First-principles data

Al1 Sb1, silver substituting for aluminum / HSE06 (remark: spin-orbit coupling matters here, and is left out; may be too deep; less sure for a partly filled d or f shell) / E(1−/2−) - E_VBM: 0.76 eV / E_CBM - E(1−/2−): 0.99 eV
O vacancy decorated with 2 H atoms in the interfacial region of amorphous Al2O3 on monolayer WSe2, depth in a-Al2O3 = 1.7 Å, relative to interface 1 / HSE06+D3(BJ) (remark: one site in one model; one charge is only metastable; the passivant doesn't stay bonded at the defect; a nearby site is lower; a lower state of another sort isn't counted; includes a wider rearrangement of the stack; an unsure charge correction; this method missed its lab check) / Fermi level at the +4/+2 charge-state crossover, relative to the monolayer WSe2 VBM: -0.25 eV
3C-SiC [F-43m], Al on Si's site next to B on Si's site, 3C polytype, charge -1, spin 1/2, about Cs symmetry, nucleus: C with 1 B at 1.69 Å, 2 Si at 1.89 Å and 1 Al at 2.12 Å, with the most spin / HSE06 / isotropic HFCC for ¹³C: 36.9 MHz / axial component b of the carbon-13 hyperfine tensor (A∥ = a + 2b): 38.7 MHz / spin density integrated over the atom's Voronoi cell: 0.404 electrons / s-orbital spin population in the atom's PAW sphere: 0.012 electrons / Np↑ − Np↓ in the atom's PAW sphere: 0.218 electrons
gas-phase proton-transfer reaction SnCl4 + H2O2 → Sn(OOH)Cl3 + HCl / PBE0-D3(BJ)//ωB97X-D3(BJ) / reaction enthalpy ΔHr (298 K): 61.7 kJ mol⁻¹